DFT results

We ran PBEsol+DMFT on Sr2Mn2CP2 in C2/m and found that its largest lasting moment of a d shell in the paramagnet is 0.494 μB, its largest instantaneous moment of a d shell is 1.985 μB and its mass enhancement of the quasiparticles is 1.435.